DFT results

According to HSE06, KRb3Cl4F4 (space group Amm2) has a theoretical Eg of 4.70 eV.
According to AM05, InGa2Al2Sb5 (space group Cm) has a theoretical Eg of 0.34 eV.
At the HSE06 level, Nb11Ru (space group Immm) shows a theoretical Eg of 0.00 eV.
According to r²SCANh, SnGeSi6 (space group P-42m) (+2.4% biaxial strain in the (001) plane) has a theoretical Eg of 0.77 eV.